Computed values

Compound, Space group, observed, Method, Formation energy [eV/atom]
orthorhombic digallium triselenide, "Imm2, #44", "Ga2Se3 (phase not stated): formation enthalpy = -406 kJ/mol (298 K, emf cell)", DFT-PBE, -0.6
cubic Co2 F6 K1, "F-43m, #216", -, r²SCAN+U, -2.4
cubic Be1 Tc1 Ti2, "Fm-3m, #225", -, DFT-r2SCAN, -0.3
orthorhombic Cs2 Cu1 F4, "Cmce, #64", -, DFT-r2SCAN, -2.5